First-principles data

formula	space group	case	theory	volume [Å^3/atom]
rhombohedral ZrTi2B6	R-3m, no. 166	-	HSE06	9.0
delafossite PdCoO2	R-3m, no. 166	+1.5% uniaxial strain along [1-100]	r²SCAN	10.3